Calculated properties

## tetragonal ZrIn2Sb [P4mm, tetragonal], recoil-free γ-ray resonance absorption by antimony-121
r2SCAN meta-GGA results
chemical isomer shift of antimony with respect to InSb: -0.26 mm/s
Sb Mössbauer quadrupole coupling constant e²qQ: -9.34 mm/s
Sb-site V_zz: 21.3 ×10²¹ V/m²
electric field gradient asymmetry η at the antimony nucleus: 0.00